First-principles data

DFT (PBE) run on VCo2NiSi2 (Pmc21), +2.4% biaxial strain in the (001) plane, other dimensions held finished: DOS within ~0.4 eV of EF = 0.942 states/eV per atom, near-EF spin polarization = 15.43 %, largest single-site spin moment (m_max) = 1.020 μB, mean in-plane stress σ∥ (positive = tensile) = 9.656 GPa